Task: estimate the DFT-r2SCAN result for intermetallic Sc₅Pt₄Al (space group P4/mmm, #123).
Answer: spectral reflectance R(λ) at 450 nm 28 %, spectral reflectance R(λ) at 550 nm 48 %, spectral reflectance R(λ) at 633 nm 58 % and spectral reflectance R(λ) at 650 nm 59 %

Q: What does DFT-r2SCAN give for the vanadium manganese phosphide VMnP (space group P6̄2m, #189)?
A: The spectral reflectance R(λ) at 450 nm is 51 %, the spectral reflectance R(λ) at 550 nm is 58 %, the spectral reflectance R(λ) at 633 nm is 59 % and the spectral reflectance R(λ) at 650 nm is 60 %.

Task: estimate the DFT-r2SCAN result for intermetallic LaAg₄Au (space group F4̄3m, #216).
Answer: spectral reflectance R(λ) at 450 nm 55 %, spectral reflectance R(λ) at 550 nm 46 %, spectral reflectance R(λ) at 633 nm 60 % and spectral reflectance R(λ) at 650 nm 61 %

Task: estimate the r2SCAN+rVV10 result for the barium silver antimonide BaAg₂Sb₂ (space group P4/nmm, #129).
Answer: spectral reflectance R(λ) at 450 nm 46 %, spectral reflectance R(λ) at 550 nm 39 %, spectral reflectance R(λ) at 633 nm 35 % and spectral reflectance R(λ) at 650 nm 33 %

Task: estimate the r2SCAN+rVV10 result for SbTe₅ (space group P2/m, #10).
Answer: spectral reflectance R(λ) at 450 nm 80 %, spectral reflectance R(λ) at 550 nm 81 %, spectral reflectance R(λ) at 633 nm 81 % and spectral reflectance R(λ) at 650 nm 81 %

Q: What does DFT-r2SCAN give for intermetallic Hf₄Ru₃Rh (space group I4/mmm, #139)?
A: The spectral reflectance R(λ) at 450 nm is 42 %, the spectral reflectance R(λ) at 550 nm is 44 %, the spectral reflectance R(λ) at 633 nm is 49 % and the spectral reflectance R(λ) at 650 nm is 50 %.

Q: What does DFT-r2SCAN give for the lanthanum magnesium cadmium germanide LaMgCdGe₂ (space group I4̄m2, #119)?
A: The spectral reflectance R(λ) at 450 nm is 49 %, the spectral reflectance R(λ) at 550 nm is 56 %, the spectral reflectance R(λ) at 633 nm is 57 % and the spectral reflectance R(λ) at 650 nm is 56 %.

Task: estimate the DFT-r2SCAN result for intermetallic La₄PtAl₁₂ (space group Im3̄m, #229).
Answer: spectral reflectance R(λ) at 450 nm 60 %, spectral reflectance R(λ) at 550 nm 60 %, spectral reflectance R(λ) at 633 nm 60 % and spectral reflectance R(λ) at 650 nm 61 %

Q: What does DFT-r2SCAN give for intermetallic ScAgAuAl (space group F4̄3m, #216)?
A: The spectral reflectance R(λ) at 450 nm is 43 %, the spectral reflectance R(λ) at 550 nm is 53 %, the spectral reflectance R(λ) at 633 nm is 55 % and the spectral reflectance R(λ) at 650 nm is 56 %.

Q: What does DFT-r2SCAN give for intermetallic Ba₄Pd₃ (space group I4̄3d, #220)?
A: The spectral reflectance R(λ) at 450 nm is 46 %, the spectral reflectance R(λ) at 550 nm is 35 %, the spectral reflectance R(λ) at 633 nm is 43 % and the spectral reflectance R(λ) at 650 nm is 44 %.

Q: What does DFT-r2SCAN give for La2Zn3Al6 (space group P-62m)?
A: The spectral reflectance R(λ) at 450 nm is 63 %, the spectral reflectance R(λ) at 550 nm is 61 %, the spectral reflectance R(λ) at 633 nm is 63 % and the spectral reflectance R(λ) at 650 nm is 61 %.

Task: estimate the DFT-r2SCAN result for Sc2SiP (space group Cmcm).
Answer: spectral reflectance R(λ) at 450 nm 44 %, spectral reflectance R(λ) at 550 nm 45 %, spectral reflectance R(λ) at 633 nm 41 % and spectral reflectance R(λ) at 650 nm 41 %